HSE06 run on monoclinic HfO2 (space group P21/c), Mg on Hf's site next to a vacancy of O, on the O site with 3 Hf neighbours at a mean 2.08 Å, net spin 1 μB at charge +1 and 0 μB at charge 0 (remark: one charge is never the lowest (negative U); such barriers missed their lab check, and real ones can be far lower) finished: classical electron capture barrier at charge +1 from the configuration coordinate diagram = 2.05 eV